DFT results

compound & space group & theory & DOS near EF (about ±0.2 eV) [states/eV per atom] \\
\hline
Zr₂TiNbN₄ & P6̄m2, #187 & r²SCAN & 0.406 \\